DFT results

Compound  Space group  System  Theory  Remark  Result
NpSbTe  P4/nmm  -  r2SCAN  -  density of states within about 0.2 eV of the Fermi level 0.384 states/eV per atom; spin polarisation near the Fermi level 52.16 %; largest spin moment on one atom 3.880 μB
Mg2NbO3  P-3m1  with the lattice vectors of Mg2VO3  LDA  -  density of states within about 0.2 eV of the Fermi level 0.157 states/eV per atom
PtNi4  I4/m  (001) biaxial strain, ε = +0.8%  PBEsol+SOC  -  density of states within about 0.2 eV of the Fermi level 1.565 states/eV per atom; largest spin moment on one atom 0.614 μB; largest orbital moment on one atom, in size 0.103 μB
Cu2In2SnSb  R3m  -  PBEsol  doubtful  density of states within about 0.2 eV of the Fermi level 0.329 states/eV per atom
ScAlSi2  P-3m1  -  PBEsol  -  density of states within about 0.2 eV of the Fermi level 0.271 states/eV per atom
HfRu3C  Pm-3m  -1.6% biaxial strain in the (110) plane  BLYP  -  density of states within about 0.2 eV of the Fermi level 0.294 states/eV per atom
AuSnBi  P3m1  -  PBEsol  -  density of states within about 0.2 eV of the Fermi level 0.461 states/eV per atom; mean Fermi velocity 10.94 10⁵ m/s
Be2Hf  P6/mmm  [11-20] axis strained uniaxially by +2.25%  HSE06  -  density of states within about 0.2 eV of the Fermi level 0.386 states/eV per atom; mean Fermi velocity 6.918 10⁵ m/s; energy relative to the unstrained cell 5.056 meV/atom; uniaxial stress, positive in tension 5.306 GPa
WGaF6  F-43m  -  r2SCAN  -  density of states within about 0.2 eV of the Fermi level 1.827 states/eV per atom
Sc4PAsBi2  P2/m  (010) biaxial strain, ε = -1%  r2SCAN  -  density of states within about 0.2 eV of the Fermi level 0.204 states/eV per atom; energy relative to the unstrained cell 2.346 meV/atom; mean in-plane stress, positive in tension -1.595 GPa
BaZn2Bi2  P-3m1  -  vdW-DF-C09  -  density of states within about 0.2 eV of the Fermi level 0.088 states/eV per atom
BaTiSe3  P63/mmc  -  PBEsol  doubtful  density of states within about 0.2 eV of the Fermi level 0.366 states/eV per atom